compound; space group; system; method; result
monoclinic SnTiSe4; C2/m; 2D slab, 1 layer; PBE+D3(BJ); "mean NN distance 2.598 Å; thickness t measured between outermost atomic centres 3.186 Å; unit-cell parameter a 3.592 Å; b lattice parameter 6.560 Å"
monoclinic ordered GaAs0.6Sb0.4; Cm; (010) face, 8.4 Å film; DFT (PBE); "mean NN distance 2.522 Å; slab thickness between the outermost nuclei 7.084 Å; separation of the closest pair of atoms 2.471 Å"
monoclinic ordered W0.5Mo0.5Te2; Cm; 2D slab, 2 layers; PBE+D3(BJ); "mean NN distance 2.720 Å; thickness t measured between outermost atomic centres 10.53 Å; mean interlayer spacing ⟨d⟩ 6.884 Å"
K2PtC2; P-3m1; (11-20) surface, 7.6 Å film; r2SCAN meta-GGA; "mean NN distance 2.033 Å; slab thickness between the outermost nuclei 5.067 Å; separation of the closest pair of atoms 1.269 Å"
trigonal Sn2CuAuPd; P3m1; (11-20) face, 6.7 Å film; r2SCAN meta-GGA; "mean NN distance 2.640 Å; slab thickness between the outermost nuclei 4.954 Å; separation of the closest pair of atoms 2.587 Å"
monoclinic Sn3S4Se2; Cm; 2D slab, 1 layer; PBE+D3(BJ); "mean NN distance 2.614 Å; thickness t measured between outermost atomic centres 3.133 Å; unit-cell parameter a 3.719 Å; b lattice parameter 19.30 Å"
trigonal Mo2W; P-3m1; (10-10) face, 11.5 Å film; DFT (PBEsol); "mean NN distance 2.611 Å; slab thickness between the outermost nuclei 9.924 Å; separation of the closest pair of atoms 2.518 Å"
tetragonal WAg4O4; I4/mmm; (001) face, 9.7 Å film; r2SCAN meta-GGA; "mean NN distance 2.111 Å; slab thickness between the outermost nuclei 7.744 Å; separation of the closest pair of atoms 1.882 Å"
rhombohedral WSiC2; R3m; (11-20) face, 9.3 Å film; DFT (PBE); "mean NN distance 1.908 Å; slab thickness between the outermost nuclei 8.082 Å; separation of the closest pair of atoms 1.811 Å"
NiAgAl2; C2/m; (010) surface, 8.5 Å film; DFT (PBE); "mean NN distance 2.538 Å; slab thickness between the outermost nuclei 7.201 Å; separation of the closest pair of atoms 2.418 Å"
metacinnabar (HgS); -; (110) face, 10.4 Å film; DFT (PBEsol); "mean NN distance 2.499 Å; slab thickness between the outermost nuclei 8.650 Å; separation of the closest pair of atoms 2.468 Å"
monoclinic GaInNSb; Cm; 2D slab, 1 layer; rVV10; "mean NN distance 2.221 Å; thickness t measured between outermost atomic centres 6.976 Å; unit-cell parameter a 3.327 Å; b lattice parameter 5.865 Å"
hexagonal TaBaS3; P6_3/mmc; (10-10) face, 6.0 Å film; DFT (PBE); "mean NN distance 2.627 Å; slab thickness between the outermost nuclei 4.043 Å; separation of the closest pair of atoms 2.478 Å"
orthorhombic ordered In0.5Al0.5N; Pna2_1; (100) face, 11.4 Å film; DFT (PBEsol); "mean NN distance 1.910 Å; slab thickness between the outermost nuclei 9.672 Å; separation of the closest pair of atoms 1.766 Å"
monoclinic ordered Ga0.25Al0.75; C2/m; (010) face, 8.8 Å film; DFT (PBE); "mean NN distance 2.793 Å; slab thickness between the outermost nuclei 7.436 Å; separation of the closest pair of atoms 2.772 Å"
C40 TaGe2; -; (0001) face, 11.2 Å film; DFT (PBEsol); "mean NN distance 2.605 Å; slab thickness between the outermost nuclei 9.372 Å; separation of the closest pair of atoms 2.552 Å"
alpha-MoTe2; -; 2D slab, 3 layers; rev-vdW-DF2; "mean NN distance 2.729 Å; thickness t measured between outermost atomic centres 17.80 Å; mean interlayer spacing ⟨d⟩ 7.089 Å"
cubic Nb; Im-3m; (111) face, 8.6 Å film; DFT (PBE); "mean NN distance 2.695 Å; slab thickness between the outermost nuclei 6.975 Å; separation of the closest pair of atoms 2.595 Å"
orthorhombic CuCoGe2; Pmn2_1; (100) face, 5.2 Å film; DFT (PBEsol); "mean NN distance 2.303 Å; slab thickness between the outermost nuclei 3.462 Å; separation of the closest pair of atoms 2.253 Å"
monoclinic PtSnS2Se2; Pm; 2D slab, 1 layer; PBE+D3(BJ); "mean NN distance 2.478 Å; thickness t measured between outermost atomic centres 2.934 Å; unit-cell parameter a 3.688 Å; b lattice parameter 6.365 Å"
monoclinic WTaS2Se2; Pm; 2D slab, 1 layer; PBE+D3(BJ); "mean NN distance 2.468 Å; thickness t measured between outermost atomic centres 3.464 Å; unit-cell parameter a 3.305 Å; b lattice parameter 5.720 Å"
orthorhombic CuNiCo; Imm2; (010) face, 7.0 Å film; DFT (PBEsol); "mean NN distance 2.408 Å; slab thickness between the outermost nuclei 5.322 Å; separation of the closest pair of atoms 2.376 Å"
ordered W0.5Mo0.5Si2; -; (100)-oriented slab, about 9 Å thick ({110} on the underlying tetragonal axes), with V for the outermost Mo; DFT (PBE); "mean NN distance 2.545 Å; thickness t measured between outermost atomic centres 6.903 Å; shortest interatomic distance between a substituted site and the remainder of the film 2.521 Å"
bct Sn; I4/mmm; (001) face, 10.5 Å film; DFT (PBE); "mean NN distance 3.255 Å; slab thickness between the outermost nuclei 8.520 Å; separation of the closest pair of atoms 3.230 Å"